First-principles data

At the TM level, Mo3NbCN3 in Amm2 shows a density of states within about 0.2 eV of the Fermi level of 0.376 states/eV per atom.

At the rMS-RPBEl level, tetragonal AuSO4 in I-4 (remark: doubtful: it relaxed to a cell whose proportions differ from the given one's by over 8%) shows a density of states within about 0.2 eV of the Fermi level of 0.690 states/eV per atom.

At the DFT (r2SCAN) level, CrAsS4 in C2/m (started as C2/m (form 2)) shows a density of states within about 0.2 eV of the Fermi level of 0.321 states/eV per atom, a spin polarisation near the Fermi level of 44.84 % and a largest spin moment on one atom of 2.634 μB.

According to BLYP, orthorhombic RhN2 in Pnnm has a density of states within about 0.2 eV of the Fermi level of 0.546 states/eV per atom.

According to MS-B86bl, tetragonal CaPt2AlSi in P4/nmm has a density of states within about 0.2 eV of the Fermi level of 0.542 states/eV per atom.

According to DFT (LDA), hexagonal ScTe in P63/mmc (+2% biaxial strain in the (0001) plane, other dimensions held) has a density of states within about 0.2 eV of the Fermi level of 0.562 states/eV per atom, an energy relative to the unstrained cell of 9.152 meV/atom and a mean in-plane stress, positive in tension of 2.956 GPa.

At the DFT-PBEsol level, orthorhombic Hf2AlSi2 in Immm shows a density of states within about 0.2 eV of the Fermi level of 0.403 states/eV per atom.

At the DFT (r2SCAN) level, trigonal Pu2O2Se in P-3m1 (remark: doubtful) shows a density of states within about 0.2 eV of the Fermi level of 0.635 states/eV per atom and a spin polarisation near the Fermi level of 100 %.

At the hybrid DFT (HSE06) level, monoclinic La3Ni4Ga2 in C2/m (+1.6% biaxial strain in the (100) plane) shows a density of states within about 0.2 eV of the Fermi level of 0.516 states/eV per atom.

At the hybrid DFT (HSE06) level, tetragonal V5Ru3 in P4/mmm (+2.25% biaxial strain in the (001) plane, other dimensions held) shows a density of states within about 0.2 eV of the Fermi level of 0.725 states/eV per atom, an energy relative to the unstrained cell of 25.84 meV/atom and a mean in-plane stress, positive in tension of 13.42 GPa.

At the hybrid DFT (HSE06) level, trigonal NiPd3InBi in P3m1 shows a density of states within about 0.2 eV of the Fermi level of 0.406 states/eV per atom.

According to DFT (r2SCAN), tetragonal SrPt3B in P4mm (on the lattice of CaPt3B) has a density of states within about 0.2 eV of the Fermi level of 0.324 states/eV per atom, a shear modulus (Hill average) of 60.06 GPa, a Young's modulus (Hill average) of 163.9 GPa, an elastic constant C11 of 270.2 GPa, an elastic constant C12 of 177.9 GPa and an elastic constant C13 of 162.4 GPa.

According to DFT-PBEsol, monoclinic Ge2PbC2 in C2/m (remark: doubtful: the k-mesh, or the interpolation on it, may be too coarse) has a density of states within about 0.2 eV of the Fermi level of 0.304 states/eV per atom.

At the WC level, trigonal Al3PAs2 in P-3m1 shows a density of states within about 0.2 eV of the Fermi level of 0.366 states/eV per atom.

According to hybrid DFT (HSE06), Co4In3Ge in P4/mmm (at 10 GPa) has a density of states within about 0.2 eV of the Fermi level of 0.276 states/eV per atom, a spin polarisation near the Fermi level of -22.54 % and a largest spin moment on one atom of 1.263 μB.

At the LDA (VWN) level, tetragonal YPdSn2 in P4/nmm shows a density of states within about 0.2 eV of the Fermi level of 0.531 states/eV per atom.

According to DFT-PBEsol, rhombohedral ZrW2CrC4 in R3m has a density of states within about 0.2 eV of the Fermi level of 0.465 states/eV per atom, a spin polarisation near the Fermi level of 36.44 % and a largest spin moment on one atom of 1.539 μB.

According to hybrid DFT (HSE06), rhombohedral In4AlPSb4 in R3m has a density of states within about 0.2 eV of the Fermi level of 0.026 states/eV per atom.

According to DFT (LDA), Cu2Te in Cmcm (-2% biaxial strain in the (010) plane) has a density of states within about 0.2 eV of the Fermi level of 0.447 states/eV per atom.

At the DFT (r2SCAN) level, tetragonal PbHg4S5 in I4/mmm shows a density of states within about 0.2 eV of the Fermi level of 0.247 states/eV per atom.

At the SCAN level, tetragonal BaIrPb in P4/nmm shows a density of states within about 0.2 eV of the Fermi level of 0.653 states/eV per atom.

At the DFT-PBEsol level, tetragonal Ag5Sn2 in P4/mmm shows a density of states within about 0.2 eV of the Fermi level of 0.323 states/eV per atom.

At the SCAN+rVV10 level, tetragonal Hf5N4 in I4/m shows a density of states within about 0.2 eV of the Fermi level of 0.402 states/eV per atom.

According to DFT (LDA), cubic Ti3Cu in Pm-3m (-1% biaxial strain in the (110) plane) has a density of states within about 0.2 eV of the Fermi level of 1.614 states/eV per atom, a mean Fermi velocity of 1.731 10⁵ m/s, an energy relative to the unstrained cell of 0.476 meV/atom and a mean in-plane stress, positive in tension of -0.894 GPa.

According to hybrid DFT (HSE06), Co2Pt2NiAl5 in Amm2 (+1.2% uniaxial strain along [010]) has a density of states within about 0.2 eV of the Fermi level of 0.288 states/eV per atom and a spin polarisation near the Fermi level of -9.41 %.

According to DFT (r2SCAN), LaPdZn2Si in Imm2 has a density of states within about 0.2 eV of the Fermi level of 0.462 states/eV per atom.

At the DFT (r2SCAN) level, tetragonal Hf2FeIn in P4/mmm (remark: doubtful: it relaxed to a cell whose proportions differ from the given one's by over 8%) shows a density of states within about 0.2 eV of the Fermi level of 0.404 states/eV per atom, a mean Fermi velocity of 4.061 10⁵ m/s, a spin polarisation near the Fermi level of 28.83 % and a largest spin moment on one atom of 1.870 μB.

According to DFT (LDA), Hf5Pt4Au in P4/mmm (on the lattice of Ti5Pt4Au) has a density of states within about 0.2 eV of the Fermi level of 0.685 states/eV per atom.

According to hybrid DFT (HSE06), D019 MoIr3 (+3% uniaxial strain along [1-100]) has a density of states within about 0.2 eV of the Fermi level of 0.473 states/eV per atom, an energy relative to the unstrained cell of 21.19 meV/atom and a uniaxial stress, positive in tension of 15.73 GPa.

According to DFT-PBEsol, tetragonal TiRuPtAl in I-4m2 has a density of states within about 0.2 eV of the Fermi level of 0.271 states/eV per atom, a mean Fermi velocity of 6.208 10⁵ m/s, a shear modulus (Hill average) of 105.6 GPa, a Young's modulus (Hill average) of 273.8 GPa, an elastic constant C11 of 332.6 GPa and an elastic constant C12 of 181.2 GPa.

According to SCAN, tetragonal Be2SnGeBi4 in I-4 has a density of states within about 0.2 eV of the Fermi level of 0.082 states/eV per atom.

According to hybrid DFT (HSE06), tetragonal Pd2HfGe2 in I4/mmm (on the lattice of Co2HfGe2) has a density of states within about 0.2 eV of the Fermi level of 0.342 states/eV per atom.